Computed values

crystal; symmetry; functional; remark; energy of mixing from NbFe3 and TaFe3 in the Pm-3m structure [meV/atom]
ordered Ta0.5Nb0.5Fe3; P4/mmm, tetragonal; OFR2; doubtful: it includes the strain energy of another functional's geometry; -0.014